{"formula": "Pd4AuCu", "sg": "P4/mmm", "xc": "DFT-PBEsol", "volume [Å³/atom]": 14.4}